Computed values

Q: What does r2SCAN ΔSCF on r2SCAN+rVV10 geometries give for a C atom (in C3H9HfNO; bonded to 2 H, N and C) of the adsorbed product of the step (O)2Hf(NEtMe)2* + H2O → (O)2Hf(NEtMe)(OH)* + HNEtMe (earlier: Hf(NEtMe)4 binds at O-H and loses NEtMe as HNEtMe, then the grafted group loses NEtMe as HNEtMe to another O-H) on amorphous SiO₂ with a surface OH density of 4.1 nm⁻² (adsorption density 0.69 nm⁻²) (remark: not checked against measurements; one small patch, and a learned potential made the glass; the surface is metastable, as it has a lower form; the product may have lower forms)?
A: The C 1s XPS peak shift in binding energy, referenced to C with bonds to 2 H, N and C in Hf(NEtMe)4 vapour is 0.07 eV, the initial-state part of the C 1s shift (relative to C bonded to 2 H, N and C in gaseous Hf(NEtMe)4) is 0.65 eV and the final-state (screening) part of the C 1s shift (relative to C bonded to 2 H, N and C in gaseous Hf(NEtMe)4) is -0.58 eV.

Q: What does one-shot HSE06 on r2SCAN+rVV10 orbitals and geometries give for a Pca2_1 HfO₂ (100) slab in vacuum (6 cation layers) (unpassivated film, in-plane lattice biaxially strained by +3%, c is the polar axis) (remark: not checked against measurements; it may have no barrier to the lower form; only metastable)?
A: The surface energy (mean of both faces, relative to the equally strained crystal) is 1.3 J/m^2 and the energy above the unstrained bulk P21/c phase is 528.8 meV per cation.

Task: estimate the r2SCAN-D4/SMD//B3LYP-D4 result for the aqueous oxidation of the Si-H bond of Si(SiH3)(NH2)(OH)-H (a cluster model of silicon with nitrogen) by peracetic acid (3 further explicit waters, etchant at 1 mol/L, multistep oxidation) (remark: this method missed its lab check).
Answer: Gibbs free energy of the reactant complex relative to the separated reactants at 25 °C 17.3 kJ mol⁻¹, relative Gibbs energy of TS1 (Si-O formation, 25 °C, separated reactants taken as zero) 28.2 kJ mol⁻¹, Gibbs free energy of the intermediate (adduct) relative to the separated reactants at 25 °C -15.6 kJ mol⁻¹, relative free energy ΔG of transition state 2 (H–O formation with rupture of Si–H and O–O) at 25 °C with the separated reactants taken as zero -6.9 kJ mol⁻¹ and Gibbs free energy change from the separated reactants to the product complex at 25 °C -454.4 kJ mol⁻¹

Q: What does transition-state theory on optB88-vdW//r2SCAN+rVV10 give for the reaction O-H* + Mo(NtBu)2(NMe2)2 → O-Mo(NtBu)2(NMe2)* + HNMe2 (Mo(NtBu)2(NMe2)2 = bis(tert-butylimido)bis(dimethylamido)molybdenum) at a full inhibitor layer of (dimethylamino)trimethylsilane (bound by SiMe3(NMe2) + H* → SiC3H9* + C2H7N; 2.7 per nm²), less one molecule per cell, on OH-terminated amorphous Al₂O₃ (7.2 OH nm⁻²) (1.11 nm² periodic slab, gas held at 10 Pa) (remark: not checked against measurements; crowded by its periodic images; from a constrained structure, not a true saddle; one patch of a glass that a learned potential made; the slab has a lower form; the true top may be higher; with estimated vibrations)?
A: The activation energy for reaction out of the adsorbed state from the Arrhenius equation at 250 °C is 0.91 eV and the log10 of the surface reaction rate constant relative to the adsorbed state, k in s⁻¹, T = 250 °C is 1.4.

Q: What does r2SCAN give for a free-standing 1.07 nm thick (0001) film of Ru (space group #194) (thickness: 5 atomic layers, adsorbate: Cl (ordered, top side only), coverage: 7.9 atoms/nm²)?
A: The DOS(E_F) normalised by the number of atoms in the conductor is 1.07 states/(eV atom).

Task: estimate the rev-vdW-DF2//r2SCAN+rVV10 result for the reaction SbH3(g) → SbH2* + H* (dissociative adsorption) at the two atoms of one dimer (bare Ge and bare Ge) on otherwise hydrogen-covered germanium (001)-(2×1) surface (2.56 nm² slab cell) (remark: not checked against measurements).
Answer: binding energy before reaction (negative if bound) -0.62 eV and energy of reaction, from isolated reactants to product -1.73 eV

Q: What does harmonic transition-state theory on RPBE//rev-vdW-DF2 give for the reaction Ru(Cp)* + H* → Ru* + CpH* on Ru/Si-terminated CsCl-type RuSi(110) (remark: the saddle is only one stage's, and another may be higher; DFT didn't follow the whole path)?
A: The log10 of the site-normalized forward rate constant in s⁻¹ at unit coverages, 200 °C is -20.6, the log10 of the site-normalized forward rate constant in s⁻¹ at unit coverages, 300 °C is -14.9, the log10 of the site-normalized forward rate constant in s⁻¹ at unit coverages, 400 °C is -10.8 and the lg(k_rev/s⁻¹) at 300 °C, site-normalised, unit coverages is 1.6.

Task: estimate the r2SCAN-D4//ωB97X-D3(BJ) result for the PH₃⁺ + TaCl₅ + 2e⁻ fragmentation channel of gas-phase TaCl₅(PH₃) under electron impact (remark: not checked against measurements).
Answer: thermochemical onset at 0 K 10.27 eV